DFT results

Compound & Case & Theory & Remark & Result \\
\hline
amorphous SiO2 with 4.1 OH per nm² & reaction AlMe2(OiPr) → AlC4H10O* + CH3* (AlMe2(OiPr) = isopropoxodimethylaluminium), 1.45 nm² cell & r²SCAN+rVV10 & this method missed its lab check on barriers; one patch of a glass that a learned potential made; the slab has a lower form & transition-state energy (relative to the separated reactants) 1.76 eV \\
amorphous multicomponent oxide with In, Ga and Zn cations in a mole ratio of 5:1:3 & In atom (bonded to 6 O; 3.89 Å from the defect) at an O vacancy (charge +2; the missing O was bonded to 1 In, 1 Ga and 2 Zn; nearest metals Zn at 2.0 Å, Zn at 2.3 Å, In at 2.6 Å, Ga at 2.9 Å and Ga at 3.2 Å) & r²SCAN & not checked against measurements; a learned potential made the glass; includes a lasting rearrangement of the glass; without the cell's charged background, about 0.2 eV higher per unit of positive charge; with the core hole its sign may differ & initial-state In 1s binding-energy shift (relative to its element's mean in the defect-free film) -0.09 eV; initial-state In 1s binding-energy shift (relative to the same atom without the defect) -0.23 eV \\
reaction Ti(CH3CH(CH3)O)4(NH3)* → Ti(CH3CH(CH3)O)4(NH2)* + H* on N/Ti-terminated TiN(100) & - & r²SCAN+rVV10//rev-vdW-DF2 & the same calculation in rev-vdW-DF2 missed its lab check; the barrier may be too low, as DFT didn't follow the whole path & activation barrier from the adsorbed reactant 2.48 eV \\
gaseous Al(iPr)Cl & name: chloro(isopropyl)aluminium & ωB97M-V//ωB97X-D3(BJ) & - & change in the cation's energy on relaxing from the neutral's geometry -0.77 eV; change in the anion's energy on relaxing from the neutral's geometry -0.36 eV \\
dissociation step *CH$_{3}$C → *CH$_{3}$ + *C on the Si-terminated (111) facet of NiSi$_{2}$ & - & rev-vdW-DF2 & a stray imaginary mode, so a lower structure may lie near & C-C distance in the transition state (breaking bond) 2.08 Å; magnitude of the transition state's imaginary frequency (rigid slab) 512 cm-1; net Bader charge on the adsorbate in the transition state -1.56 e; zero-point correction to the forward barrier -0.11 eV \\
amorphous multicomponent oxide with In, Ga and Zn cations in a mole ratio of 1:1:4 & Ga atom (bonded to 4 O; 3.41 Å from the defect) at an O vacancy holding one H (charge -1; as H on metal; the missing O was bonded to 4 Zn; nearest metals Zn at 1.9 Å, Zn at 2.1 Å, Zn at 2.1 Å, Zn at 2.8 Å and Zn at 3.0 Å) & HSE06 on r²SCAN geometries & such values missed their lab check; a learned potential made the glass; it may ionize in a larger cell; metals trap two of the electrons, and in HSE06 such forms are almost never as stable as charge +1 & quadrupole coupling C_Q of ⁷¹Ga -15.3 MHz \\
H2O impurity (one molecule, intact or as two OH) in underdense amorphous InGaZnO$_{4}$ (5.24 g/cm³) & charge 0, as two hydroxyls, with O bonded to Ga at 1.89 Å, In at 2.20 Å, and O bonded to Zn at 2.11 Å, Zn at 2.12 Å, In at 2.28 Å & r²SCAN & a learned potential made the glass & highest harmonic wavenumber of the defect's atoms, with the host held 3773 cm-1; mean Bader charge of that O -1.25 e \\
adsorbed Cu monomer on Ru(0001) stretched biaxially by 1.5% & - & transition-state theory on r²SCAN+rVV10 & not checked against measurements; only a scale, as the barrier is under 3 kT & rate per path of hopping in the easiest direction (400 °C) 2e+11 s⁻¹ \\
β-Ga$_{2}$O$_{3}$ (space group C2/m) doped with 1.6×10²¹ cm⁻³ Ta (4.17% substitution on the Ga sublattice) & r2SCAN cell dimensions of the dopant-free crystal, periodic neutral dopants on 6-coordinate sites with O ligands, spin-orbit effects excluded & TASK on r²SCAN geometries & not checked against measurements; dopant states pin the Fermi level, so the carrier count is an estimate & mean energy of the lowest majority-spin Ta d level in the conduction band (above the valence band edge) 5.38 eV; bottom of the lowest majority-spin Ta d level in the conduction band (above the valence band edge) 5.24 eV; top of the lowest majority-spin Ta d level in the conduction band (above the valence band edge) 5.59 eV; filling of the lowest majority-spin Ta d level in the conduction band 13 %; share on Ta of the lowest majority-spin Ta d level in the conduction band 73 % \\
phosphosilicate glass (P/Si molar ratio 0.125, simulated as Si$_{32}$P$_{4}$O$_{74}$) & reaction P-O + HF → P-F + H-O of one molecule with one P-O bond, one representative bond, r = 1.57 Å, attacked atom P (neighbors O ×4), leaving atom O (neighbors P ×1, Si ×1, bond angle 132°) & PBE0-D3(BJ) on r²SCAN+rVV10 geometries & barely checked against measurements; the glass is a bond-switching model; other bonds change too; probably about 0.2 eV too low, to judge by coupled cluster on molecules; the highest of 2 saddles; the H passes by way of another atom; a higher saddle may lie on the way & transition-state energy (relative to the free gas and the empty glass) 1.06 eV; activation barrier (from the molecule's lowest state beside the bond) 1.27 eV \\
GaN(0001), with OH on three in four of the top Ga atoms and H2O on the rest & band of the O-H stretch of hydrogen-bonded OH2 bonded to Ga (the 4th highest in wavenumber of 5 such; 2 modes per cell), 1.0 nm² cell & r²SCAN+rVV10 & the slab has an unscreened polarization field & mean length of the stretching bonds 1.018 Å; Cartesian force constant between the bond's two atoms (along the bond) 28.1 eV/Å²; hydrogen-bond length from H to O 1.66 Å \\
W_5/CH$_{3}$–Si(111) (one CH$_{3}$ on each top-layer Si atom) & lowest-energy structure found, unreacted with the surface & rev-vdW-DF2 & the same calculation in r2SCAN+rVV10 missed its lab check & energy per atom relative to the bulk metal 3.91 eV; binding energy per atom against free atoms (positive if bound) 4.82 eV \\
gaseous BMe(NH2) & name: amido(methyl)boron & CCSD(T)//ωB97X-D3(BJ) & not checked against measurements & vertical ionization energy 7.45 eV; adiabatic ionization energy 6.13 eV \\
hydrogen-terminated germanium (111) with one Ge-H bond per top-layer atom & etch step (*Ge)SiH2F + H(g) → *Ge• + SiH3F(g) (H• breaking the last Si-Ge back bond, from the Si side), 1.25 nm² surface cell & rev-vdW-DF2//r²SCAN+rVV10 & r2SCAN+rVV10 missed its lab check on barriers; no saddle was found; semilocal DFT tends to lower or remove radicals' barriers; the barrier from the intact adsorbed state is unknown & overall barrier (largest rise from any state to a later one, desorption included) 0.20 eV \\
a-GaZnO (Ga:Zn = 2:1) & Ga atom (with a share of the trapped electrons; neighbours O at 1.90, 1.98, 2.01 and 2.11 Å; nearest metal Ga at 2.61 Å; 1.56 Å from the defect) at an O vacancy (charge 0; the missing O was bonded to 3 Ga; nearest metals Ga at 1.4 Å, Ga at 1.6 Å, Ga at 2.3 Å, Ga at 3.4 Å and Zn at 3.4 Å) & LAK ΔSCF on r²SCAN geometries & not checked against measurements; a learned potential made the glass & core-level Ga 2p binding-energy shift (relative to its element's mean in the defect-free film) -0.29 eV \\
amorphous-phase Ga$_{2}$O$_{3}$ & O atom (bonded to 3 Ga; 3.16 Å from the defect) at an O vacancy holding two H (charge +2; as one H on metal and a hydroxyl; the missing O was bonded to 3 Ga; nearest metals Ga at 1.8 Å, Ga at 1.8 Å, Ga at 2.6 Å, Ga at 3.1 Å and Ga at 3.5 Å) & r²SCAN & such values missed their lab check; a learned potential made the glass & quadrupole coupling C_Q of ¹⁷O 6.83 MHz; field-gradient asymmetry η 0.16 \\